First-principles data

When a Zn atom (bonded to 4 O; to 3 O without the defect; 2.67 Å from the defect) at interstitial H (charge +1; as a hydroxyl; nearest metals Zn at 2.3 Å, Zn at 2.3 Å, Zn at 2.7 Å, Zn at 2.7 Å and Ga at 2.8 Å) in amorphous phase of In-Ga-Zn-O with 2:1:3 cation stoichiometry is calculated with r2SCAN meta-GGA (remark: not checked against measurements; a learned potential made the glass; without the cell's charged background, about 0.2 eV higher per unit of positive charge; with the core hole its sign may differ), the Zn 1s XPS binding energy shift (initial-state approximation) referenced to the mean of all Zn sites in the defect-free film is 0.70 eV and the initial-state Zn 1s core-level binding energy shift relative to the same atom in the defect-free structure is -0.55 eV. We ran r2SCAN meta-GGA on a Zn atom (bonded to 3 O; to 4 O without the defect; 3.84 Å from the defect) at interstitial H (charge -1; as a hydroxyl; nearest metals Zn at 2.5 Å, In at 2.7 Å, Ga at 2.7 Å, Ga at 2.9 Å and Ga at 3.0 Å) in amorphous phase of In-Ga-Zn-O with 2:1:2 cation stoichiometry (remark: not checked against measurements; a learned potential made the glass; it may ionize in a larger cell; metals trap two of the electrons, and in HSE06 such forms are almost never as stable as charge +1; includes a lasting rearrangement of the glass; without the cell's charged background, about 0.2 eV higher per unit of positive charge; with the core hole its sign may differ) and found that its Zn 1s XPS binding energy shift (initial-state approximation) referenced to the mean of all Zn sites in the defect-free film is 0.59 eV and its initial-state Zn 1s core-level binding energy shift relative to the same atom in the defect-free structure is 0.16 eV. We ran r2SCAN meta-GGA on a Zn atom (bonded to 4 O; 3.77 Å from the defect) at an O vacancy (charge +2; the missing O was bonded to 1 Ga and 3 Zn; nearest metals Ga at 2.3 Å, Zn at 2.6 Å, Zn at 3.1 Å, Zn at 3.5 Å and Ga at 3.6 Å) in InGaZnO4 in a low-density amorphous state at 5.53 g/cm³ (remark: not checked against measurements; a learned potential made the glass; without the cell's charged background, about 0.2 eV higher per unit of positive charge; with the core hole its sign may differ) and found that its Zn 1s XPS binding energy shift (initial-state approximation) referenced to the mean of all Zn sites in the defect-free film is -0.39 eV and its initial-state Zn 1s core-level binding energy shift relative to the same atom in the defect-free structure is -0.16 eV. When a Zn atom (bonded to 4 O; 3.63 Å from the defect) at an O vacancy holding two H (charge +2; as one H on metal and a hydroxyl; the missing O was bonded to 2 In and 1 Ga; nearest metals In at 2.1 Å, In at 2.4 Å, Ga at 2.4 Å, Ga at 3.2 Å and Zn at 3.5 Å) in amorphous phase of In-Ga-Zn-O with 3:1:2 cation stoichiometry is calculated with r2SCAN meta-GGA (remark: not checked against measurements; a learned potential made the glass; without the cell's charged background, about 0.2 eV higher per unit of positive charge; with the core hole its sign may differ), the Zn 1s XPS binding energy shift (initial-state approximation) referenced to the mean of all Zn sites in the defect-free film is 0.06 eV and the initial-state Zn 1s core-level binding energy shift relative to the same atom in the defect-free structure is -0.05 eV. We ran r2SCAN meta-GGA on a Zn atom (bonded to 4 O; 3.25 Å from the defect) at an O vacancy (charge +2; the missing O was bonded to 1 In, 1 Ga and 1 Zn; nearest metals Ga at 1.9 Å, In at 2.1 Å, Zn at 2.3 Å, Zn at 3.2 Å and Zn at 3.3 Å) in amorphous phase of In-Ga-Zn-O with 1:1:4 cation stoichiometry (remark: not checked against measurements; a learned potential made the glass; includes a lasting rearrangement of the glass; without the cell's charged background, about 0.2 eV higher per unit of positive charge; with the core hole its sign may differ) and found that its Zn 1s XPS binding energy shift (initial-state approximation) referenced to the mean of all Zn sites in the defect-free film is 0.25 eV and its initial-state Zn 1s core-level binding energy shift relative to the same atom in the defect-free structure is 0.23 eV. We ran r2SCAN meta-GGA on a Zn atom (neighbours O at 1.92, 2.05, 2.10 and 2.12 Å; nearest metal Ga at 2.76 Å; 2.42 Å from the defect) at an O vacancy (charge +2; the missing O was bonded to 2 Ga and 2 Zn; nearest metals Ga at 2.1 Å, Zn at 2.4 Å, Zn at 2.8 Å, Ga at 3.0 Å and Zn at 3.4 Å) in amorphous gallium-zinc oxide (1:2 Ga:Zn) (remark: not checked against measurements; a learned potential made the glass; includes a lasting rearrangement of the glass; without the cell's charged background, about 0.2 eV higher per unit of positive charge; with the core hole its sign may differ) and found that its Zn 1s XPS binding energy shift (initial-state approximation) referenced to the mean of all Zn sites in the defect-free film is 0.55 eV and its initial-state Zn 1s core-level binding energy shift relative to the same atom in the defect-free structure is 0.60 eV. We ran r2SCAN meta-GGA on a Zn atom (bonded to 4 O; 2.73 Å from the defect) at interstitial H (charge +1; as a hydroxyl; nearest metals Ga at 2.4 Å, In at 2.6 Å, In at 2.6 Å, Zn at 2.7 Å and Zn at 2.9 Å) in amorphous phase of In-Ga-Zn-O with 1:3:6 cation stoichiometry (remark: not checked against measurements; a learned potential made the glass; without the cell's charged background, about 0.2 eV higher per unit of positive charge; with the core hole its sign may differ) and found that its Zn 1s XPS binding energy shift (initial-state approximation) referenced to the mean of all Zn sites in the defect-free film is 0.41 eV and its initial-state Zn 1s core-level binding energy shift relative to the same atom in the defect-free structure is 0.37 eV. When a Zn atom (bonded to 4 O and 1 H; to 5 O without the defect; 1.68 Å from the defect) at an O vacancy holding one H (charge -1; as H on metal; the missing O was bonded to 2 In and 2 Zn; nearest metals In at 1.6 Å, In at 1.9 Å, In at 2.5 Å, Zn at 2.5 Å and Zn at 2.8 Å) in amorphous phase of In-Ga-Zn-O with 5:1:6 cation stoichiometry is calculated with r2SCAN meta-GGA (remark: not checked against measurements; a learned potential made the glass; it may ionize in a larger cell; metals trap two of the electrons, and in HSE06 such forms are almost never as stable as charge +1; includes a lasting rearrangement of the glass; without the cell's charged background, about 0.2 eV higher per unit of positive charge; with the core hole its sign may differ), the Zn 1s XPS binding energy shift (initial-state approximation) referenced to the mean of all Zn sites in the defect-free film is 0.02 eV and the initial-state Zn 1s core-level binding energy shift relative to the same atom in the defect-free structure is 0.22 eV. When a Zn atom (bonded to 3 O; to 4 O without the defect; 2.53 Å from the defect) at an O vacancy (charge +2; the missing O was bonded to 1 In and 3 Zn; nearest metals In at 2.1 Å, Zn at 2.3 Å, Zn at 2.5 Å, Zn at 2.8 Å and Ga at 3.4 Å) in amorphous In-Ga-Zn oxide (In:Ga:Zn = 1:1:2) is calculated with r2SCAN meta-GGA (remark: not checked against measurements; a learned potential made the glass; without the cell's charged background, about 0.2 eV higher per unit of positive charge; with the core hole its sign may differ), the Zn 1s XPS binding energy shift (initial-state approximation) referenced to the mean of all Zn sites in the defect-free film is 0.68 eV and the initial-state Zn 1s core-level binding energy shift relative to the same atom in the defect-free structure is 0.58 eV. When a Zn atom (bonded to 4 O; 3.02 Å from the defect) at an O vacancy holding two H (charge 0; as two H on metals; the missing O was bonded to 1 In and 3 Zn; nearest metals Zn at 1.9 Å, Zn at 2.1 Å, Zn at 2.2 Å, In at 2.3 Å and Zn at 3.0 Å) in amorphous indium-zinc oxide (1:3 In:Zn) is calculated with r2SCAN meta-GGA (remark: not checked against measurements; a learned potential made the glass; with the core hole its sign may differ), the Zn 1s XPS binding energy shift (initial-state approximation) referenced to the mean of all Zn sites in the defect-free film is -0.20 eV and the initial-state Zn 1s core-level binding energy shift relative to the same atom in the defect-free structure is 0.15 eV. We ran r2SCAN meta-GGA on a Zn atom (bonded to 4 O; 2.59 Å from the defect) at interstitial H (charge -1; as a hydroxyl; nearest metals Ga at 2.5 Å, Ga at 2.5 Å, Zn at 2.5 Å, Zn at 2.6 Å and Zn at 2.8 Å) in amorphous gallium-zinc oxide (1:1 Ga:Zn) (remark: not checked against measurements; a learned potential made the glass; metals trap two of the electrons, and in HSE06 such forms are almost never as stable as charge +1; without the cell's charged background, about 0.2 eV higher per unit of positive charge; with the core hole its sign may differ) and found that its Zn 1s XPS binding energy shift (initial-state approximation) referenced to the mean of all Zn sites in the defect-free film is -0.47 eV and its initial-state Zn 1s core-level binding energy shift relative to the same atom in the defect-free structure is -0.77 eV. When a Zn atom (with a share of the trapped electrons; neighbours O at 1.95, 1.98 and 2.08 Å; nearest metal Ga at 2.40 Å; 4.55 Å from the defect) at interstitial H (charge -1; as a hydroxyl; nearest metals Zn at 2.2 Å, Ga at 2.3 Å, Zn at 2.5 Å, Zn at 2.6 Å and Zn at 2.7 Å) in amorphous gallium-zinc oxide (1:5 Ga:Zn) is calculated with r2SCAN meta-GGA (remark: not checked against measurements; a learned potential made the glass; metals trap two of the electrons, and in HSE06 such forms are almost never as stable as charge +1; includes a lasting rearrangement of the glass; without the cell's charged background, about 0.2 eV higher per unit of positive charge; with the core hole its sign may differ), the Zn 1s XPS binding energy shift (initial-state approximation) referenced to the mean of all Zn sites in the defect-free film is 0.49 eV and the initial-state Zn 1s core-level binding energy shift relative to the same atom in the defect-free structure is 0.36 eV. We ran r2SCAN meta-GGA on a Zn atom (bonded to 4 O and 1 H; to 4 O without the defect; 1.78 Å from the defect) at an O vacancy holding two H (charge 0; as two H on metals; the missing O was bonded to 1 In and 3 Zn; nearest metals Zn at 2.0 Å, Zn at 2.1 Å, In at 2.4 Å, Zn at 2.6 Å and Zn at 2.6 Å) in amorphous indium-zinc oxide (1:5 In:Zn) (remark: not checked against measurements; a learned potential made the glass; with the core hole its sign may differ) and found that its Zn 1s XPS binding energy shift (initial-state approximation) referenced to the mean of all Zn sites in the defect-free film is 0.36 eV and its initial-state Zn 1s core-level binding energy shift relative to the same atom in the defect-free structure is -0.23 eV. When a Zn atom (bonded to 5 O; 3.97 Å from the defect) at interstitial H (charge -1; as H on metal; nearest metals In at 2.0 Å, In at 2.0 Å, In at 2.3 Å, Zn at 3.0 Å and Zn at 3.0 Å) in amorphous In-Ga-Zn oxide (In:Ga:Zn = 4:2:3) is calculated with r2SCAN meta-GGA (remark: not checked against measurements; a learned potential made the glass; usually not the lowest form at this charge; includes a lasting rearrangement of the glass; without the cell's charged background, about 0.2 eV higher per unit of positive charge; with the core hole its sign may differ), the Zn 1s XPS binding energy shift (initial-state approximation) referenced to the mean of all Zn sites in the defect-free film is -0.22 eV and the initial-state Zn 1s core-level binding energy shift relative to the same atom in the defect-free structure is -0.08 eV. We ran r2SCAN meta-GGA on a Zn atom (neighbours O at 1.87, 1.91, 1.99 and 2.15 Å; nearest metal Ga at 3.10 Å; 1.85 Å from the defect) at an O vacancy (charge +2; the missing O was bonded to 1 In, 1 Ga and 2 Zn; nearest metals Zn at 1.9 Å, Ga at 2.0 Å, In at 2.0 Å, Zn at 2.7 Å and Zn at 3.7 Å) in amorphous phase of In-Ga-Zn-O with 2:1:1 cation stoichiometry (remark: not checked against measurements; a learned potential made the glass; includes a lasting rearrangement of the glass; without the cell's charged background, about 0.2 eV higher per unit of positive charge; with the core hole its sign may differ) and found that its Zn 1s XPS binding energy shift (initial-state approximation) referenced to the mean of all Zn sites in the defect-free film is 0.27 eV and its initial-state Zn 1s core-level binding energy shift relative to the same atom in the defect-free structure is 0.71 eV. We ran r2SCAN meta-GGA on a Zn atom (bonded to 4 O; 3.91 Å from the defect) at interstitial H (charge -1; as a hydroxyl; nearest metals Zn at 2.3 Å, Zn at 2.4 Å, Zn at 2.5 Å, In at 2.8 Å and Zn at 3.0 Å) in amorphous In-Zn oxide (In:Zn = 1:2) (remark: not checked against measurements; a learned potential made the glass; metals trap two of the electrons, and in HSE06 such forms are almost never as stable as charge +1; without the cell's charged background, about 0.2 eV higher per unit of positive charge; with the core hole its sign may differ) and found that its Zn 1s XPS binding energy shift (initial-state approximation) referenced to the mean of all Zn sites in the defect-free film is -0.11 eV and its initial-state Zn 1s core-level binding energy shift relative to the same atom in the defect-free structure is -0.08 eV.